Simulation summary

Q: What does r2SCAN+rVV10 give for a wurtzite-phase AlN (0001) layer between two grounded O-terminated IrO$_2$ (101) contacts (8 cation planes thick, rutile IrO2 strained to fit the film, single domain, polarized from bottom to top, with one N vacancy in the outermost layer at the top interface, one per 50 Å², neutral cell) (remark: not checked against measurements; an electrode reconstructed)?
A: The relaxed vacancy–O nearest-neighbor distance is 2.55 Å, the relaxed vacancy–N nearest-neighbor distance is 2.94 Å, the relaxed vacancy–Ir nearest-neighbor distance is 2.77 Å and the relaxed vacancy–Al nearest-neighbor distance is 1.86 Å.